Simulation summary

According to r2SCAN+rVV10, one HF molecule in amorphous SiCN:H with a hydrogen content of 39 at.% (simulation cell Si36N22C28H54) (at the minimum-energy site of one simulation cell, centre 1.89 Å from the closest atom of the guest-free glass, closest contact H···N = 1.34 Å) (remark: not checked against measurements; the glass is a bond-switching model; for the intact gas, which may also react with the glass) has a solution energy E_sol (gas-phase reference, negative = bound) of -0.74 eV and a zero-point energy correction to the solution energy of 0.02 eV.

According to RPBE on r2SCAN geometries, Ru on Ti's site in Ti2CN [I41/amd] (an ordered alloy) (remark: not checked against measurements) has a Ru impurity formation energy, referenced to bulk Ru and bulk Ti of 3.92 eV.

According to optB86b-vdW on r2SCAN geometries, the Si_{N} defect in ZrN [Fm-3m] (rich limits from the elemental reference phases or the onset of spontaneous vacancy formation, neglecting secondary compound phases) (remark: not checked against measurements) has a dissolution energy of Si from bulk Si (Zr-rich) of 2.28 eV and a dissolution energy of Si from bulk Si (N-rich) of 5.10 eV.

At the r2SCAN+rVV10 on r2SCAN geometries level, interstitial Ru in amorphous Zr2Al2O7 (+3 charge state, Fermi level at the middle of the gap, averaged over supercells using the most stable site in each) (remark: not checked against measurements; a learned potential made the glass) shows a heat of solution relative to bulk Ru of 2.79 eV and a solution energy referenced to the isolated Ru atom of -3.88 eV.

At the optB86b-vdW on r2SCAN geometries level, the Ni_{Si} defect in MoSi2 [I4/mmm] (remark: not checked against measurements; may not be converged with the cell's size) shows a Ni impurity formation energy, referenced to bulk Ni and bulk Si of 1.45 eV.

At the PBEsol on r2SCAN geometries level, interstitial In in amorphous SiBCN containing 8% H (+1 charge state, Fermi level at the middle of the gap, averaged over supercells using the most stable site in each) (remark: not checked against measurements; the glass is a bond-switching model; the guest binds to a flaw of the glass in some cells; the glass settled further in some cells; this method may prefer other sites) shows a heat of solution relative to bulk In of 0.50 eV and a solution energy referenced to the isolated In atom of -2.23 eV.

According to r2SCAN+rVV10, one H2O molecule in amorphous SiO2 of ordinary density, built by bond switching (at one cell's lowest site, centred 2.93 Å from the nearest atom of the undisturbed glass, closest contact H to O 2.04 Å) (remark: not checked against measurements; the glass is a bond-switching model) has a solution energy E_sol (gas-phase reference, negative = bound) of -0.57 eV and a zero-point energy correction to the solution energy of 0.08 eV.

At the HSE06 on r2SCAN geometries level, interstitial Mo in amorphous Si4O5N2 (+3 charge state, Fermi level at the middle of the gap, averaged over supercells using the most stable site in each) (remark: not checked against measurements; a learned potential made the glass) shows a solution energy referenced to the isolated Mo atom of 1.28 eV.

At the RPBE on r2SCAN geometries level, the Mo_{Ta} defect in TiTaN2 [I4_1/amd] (ordered phase of the alloy) (remark: not checked against measurements) shows a Mo impurity formation energy, referenced to bulk Mo and bulk Ta of 1.43 eV.

At the r²SCAN level, Cu on C's site in ZrC [Fm-3m] (remark: not checked against measurements) shows a heat of solution of copper (references: bulk Cu, diamond-phase carbon) of 3.08 eV.

At the PBEsol on rescaled r2SCAN geometries level, the Cl_{i} defect in OsAl [Pm-3m] (Cl absorbed from Cl2 gas into its preferred site, coordinated to 2 Al and 4 Os) (remark: not checked against measurements) shows an energy of solution ΔE_sol (ZPE not included) of 5.65 eV and a solution energy including r2SCAN zero-point energy of 5.70 eV.

At the RPBE on rescaled r2SCAN geometries level, O trapped at a vacancy of Nb in NbAl3 [I4/mmm] (O next to 4 Al, including the vacancy's formation, O taken from O2 gas, removed Nb referred to the pure element) (remark: not checked against measurements) shows an energy of solution ΔE_sol (ZPE not included) of -0.56 eV and a solution energy including r2SCAN zero-point energy of -0.55 eV.

At the r²SCAN level, interstitial Ru in amorphous Si3N4 (+2 charge state, Fermi level at the middle of the gap, averaged over supercells using the most stable site in each) (remark: not checked against measurements; a learned potential made the glass; the guest binds to a flaw of the glass in some cells) shows a heat of solution relative to bulk Ru of 3.91 eV and a solution energy referenced to the isolated Ru atom of -2.36 eV.

According to RPBE on rescaled r2SCAN geometries, interstitial O in Al [Fm-3m] (most stable site, O next to 4 Al, O taken from O2 gas) (remark: the same calculation in r2SCAN missed its lab check on heats of solution) has an energy of solution ΔE_sol (ZPE not included) of -2.94 eV and a solution energy including r2SCAN zero-point energy of -2.90 eV.

At the PBE0-D3(BJ) on r2SCAN+rVV10 geometries level, one HF molecule in PSG with a cation fraction P/(P + Si) of 1/9 (model Si32P4O74) (at the minimum-energy site of one simulation cell, centre 2.61 Å from the closest atom of the guest-free glass, closest contact H···O = 1.53 Å) (remark: not checked against measurements; the glass is a bond-switching model) shows a solution energy E_sol (gas-phase reference, negative = bound) of -0.61 eV.

At the PBE0-D3(BJ) on r2SCAN+rVV10 geometries level, one Kr atom in a-BN with sp² hybridization (at the minimum-energy site of one simulation cell, centre 3.07 Å from the closest atom of the guest-free glass, closest contact Kr···B = 3.14 Å) (remark: not checked against measurements; the glass is a bond-switching model) shows a solution energy E_sol (gas-phase reference, negative = bound) of -0.20 eV.